Calculated properties

tetragonal Al1 Pt3 [P4/mbm]
functional: HSE06
electronic DOS in a window of about ±0.4 eV centered on the Fermi energy: 0.411 states/eV per atom